NiCuZn5 (P4/mmm, #123) by DFT (r2SCAN) => formation energy -0.06 eV per atom
PaWO4 (I-4m2) by r2SCAN+U => formation energy -2.83 eV per atom
LaGa2Al (Cmcm, #63) by DFT (r2SCAN) => formation energy -0.60 eV per atom
Fe2NiRh (Pmmm, #47) by DFT (r2SCAN) => formation energy -0.10 eV per atom
KGdBeF6 (P21/m, #11) by DFT (r2SCAN) => formation energy -3.85 eV per atom
Na3CrH6 (R-3, #148) by DFT (r2SCAN) => formation energy -0.26 eV per atom
Ti2NbCu2Zn5 (P4/mbm) by DFT (r2SCAN) => formation energy -0.15 eV per atom
Yb2O2(CO3) (Cmcm, #63) by DFT (r2SCAN) => formation energy -2.77 eV per atom